{"formula": "ordered Ge1.5Si1.5N4", "sg": "C2", "case": "indium dopant on a silicon site (InSi) (site 2 of 2), 1 in 6", "xc": "r2SCAN", "net spin magnetization integrated over the cell [μB]": 1, "maximum atom-resolved spin moment [μB]": 0.458}
{"formula": "andalusite (Al2SiO5)", "case": "zinc dopant on an aluminum site (ZnAl) (6-fold site), 1 in 8", "xc": "PBEsol", "remark": "doubtful", "net spin magnetization integrated over the cell [μB]": 0.499, "maximum atom-resolved spin moment [μB]": 0.094}